Simulation summary

formula & space group & case & method & maximum first-shell O–neighbour separation r_max [Å] & lattice strain perpendicular to the (001) planes [%] \\
\hline
Nb3WO8 & C2/m & under biaxial strain of -1.5% in the (001) plane & DFT-r2SCAN & 2.088 & 1.732 \\
AlTaO4 & C2/m & under biaxial strain of -3.6% in the (001) plane & DFT-PBEsol & 2.148 & 2.400 \\